Calculated properties

We ran PBEsol on the $\mathrm{As_{P}}^{×}$ defect (site 2 of 2) in As$_4$In$_7$P$_2$Sb (space group No. 1) (42-atom cell, from the pure elements) and found that its formation energy is -0.05 eV. We ran HSE06 on the $\mathrm{V_{As}}^{×}$ defect (next to 1 Al and 3 Ga) in AlAs$_3$Ga$_2$ (space group No. 4) (72-atom cell, from the pure elements) (remark: doubtful: it includes the strain energy of another functional's geometry) and found that its formation energy is 3.96 eV. We ran HSE06 on the $\mathrm{V_{B}}^{×}$ defect in BRh$_6$Sc$_2$ (space group No. 225) (36-atom cell, from the pure elements) (remark: doubtful: it includes the strain energy of another functional's geometry) and found that its formation energy is 2.71 eV. We ran PET-MAD-S 1.6 (machine-learned potential) on the $\mathrm{F_{i}}^{×}$ defect in Ag$_3$As$_2$FrRb$_2$ (space group No. 166) (32-atom cell, from the pure elements) and found that its formation energy is -3.46 eV. When a neutral W vacancy (next to 4 Mo, 4 Ni and 4 W) in W3Mo3Ni2 (space group P4mm) (32-atom cell, from the pure elements) is calculated with BLYP (remark: doubtful: it includes the strain energy of another functional's geometry), the formation energy is 1.04 eV. We ran PET-OMat-S (machine-learned potential) on the $\mathrm{V_{Cr}}^{×}$ defect in BCrW (space group No. 71) (30-atom cell, from the pure elements) and found that its formation energy is 2.57 eV. We ran revTPSS on the $\mathrm{v_{W}}^{×}$ defect in V$_4$WZr (space group No. 216) (24-atom cell, from the pure elements) (remark: doubtful: it includes the strain energy of another functional's geometry) and found that its formation energy is 4.96 eV. When the $\mathrm{V_{Rb}}^{×}$ defect (10-fold site) in CoO$_2$Rb$_5$Te (space group No. 123) (36-atom cell, from the pure elements) is calculated with LDA (remark: doubtful: it includes the strain energy of another functional's geometry), the formation energy is 1.16 eV. We ran r²SCAN on the $\mathrm{Pd_{Pt}}^{×}$ defect (12-fold site) in AlPdPt$_2$ (space group No. 69) (32-atom cell, from the pure elements) and found that its formation energy is 0.15 eV. We ran PBEsol on the $\mathrm{H_{i}}^{×}$ defect in Cd$_2$HgTe$_3$ (space group No. 156) (36-atom cell, from the pure elements) (remark: doubtful) and found that its formation energy is 1.20 eV. When a neutral N interstitial in CoC6N6H3 (space group P-31m) (32-atom cell, from the pure elements) is calculated with HSE06 (remark: doubtful: it includes the strain energy of another functional's geometry), the formation energy is 5.51 eV. When a neutral Cu-on-Sr antisite in SrCu3O4 (space group P4/mmm) (32-atom cell, from the pure elements) is calculated with PET-OMat-S (machine-learned potential), the formation energy is 5.99 eV. When the $\mathrm{V_{Ru}}^{×}$ defect in CaGa$_2$Ru (space group No. 166) (32-atom cell, from the pure elements) is calculated with PBEsol, the formation energy is 0.70 eV. When neutral antisite potassium on the rubidium sublattice in RbKCd₂As₂ (space group P-3m1, No. 164) (relative to the pure elements, supercell of 24 atoms) is calculated with HSE06 (remark: doubtful: it includes the strain energy of another functional's geometry), the formation energy is -0.04 eV. We ran MACE-MPA-0 (machine-learned potential) on the $\mathrm{V_{Sr}}^{×}$ defect in CaSn$_4$Sr$_2$Zn$_3$ (space group No. 115) (30-atom cell, from the pure elements) and found that its formation energy is 2.64 eV. We ran r2SCAN+SOC on the $\mathrm{Pd_{La}}^{×}$ defect in Ga$_4$IrLa$_2$Pd$_3$ (space group No. 115) (30-atom cell, from the pure elements) (remark: doubtful: it includes the strain energy of another functional's geometry) and found that its formation energy is 3.03 eV. We ran PBEsol on the $\mathrm{V_{Si}}^{×}$ defect (next to 2 Hf, 2 Si and 5 Ti) in ordered Hf$_{0.25}$Ti$_{0.75}$Si (space group No. 26) (32-atom cell, from the pure elements) and found that its formation energy is 2.97 eV. When the $\mathrm{Al_{i}}^{×}$ defect in Al$_3$BaCu$_2$ (space group No. 191) (36-atom cell, from the pure elements) is calculated with r²SCAN (remark: doubtful: a label or description may not fit the structure that was computed), the formation energy is 1.67 eV. We ran r²SCAN on a neutral Zr vacancy (site 2 of 2) in MgZr6Sn (space group P-6m2) (24-atom cell, from the pure elements) and found that its formation energy is 2.15 eV. We ran PBEsol on the $\mathrm{In_{Au}}^{×}$ defect in Ag$_8$AuIn$_3$ (space group No. 156) (48-atom cell, from the pure elements) and found that its formation energy is -0.41 eV. When the $\mathrm{W_{i}}^{×}$ defect in hP16-tungsten triboride (48-atom cell, B-rich) is calculated with r2SCAN+SOC (remark: doubtful: it includes the strain energy of another functional's geometry), the formation energy is 2.84 eV. When a neutral Zr vacancy (site 2 of 2) in Zr3WN6 (space group Cmc21) (40-atom cell, from the pure elements) is calculated with PBEsol, the formation energy is 7.71 eV. When a neutral Ga-on-Al antisite (next to 4 Sb) in Ga4Al2AsSb5 (space group P1) (36-atom cell, from the pure elements) is calculated with r²SCAN, the formation energy is 0.05 eV. When the $\mathrm{Te_{S}}^{×}$ defect (next to 3 Hf) in HfS$_2$SnTe$_2$ (space group No. 156) (24-atom cell, from the pure elements) is calculated with r2SCAN+D3(BJ), the formation energy is 1.38 eV.